Simulation summary

vdW-DF2 gives CdNiF4 (Cmmm) an effective mass of electrons of 1.37 m₀.
r2SCAN gives GaAl5S6 (Cm) an effective mass of electrons of 0.87 m₀.
rVV10 predicts that Mo2SeTe3 (P2/m) has an effective mass of electrons of 0.59 m₀.
r2SCAN gives 2H-NbLiS2 (remark: doubtful) an effective mass of electrons of 0.70 m₀.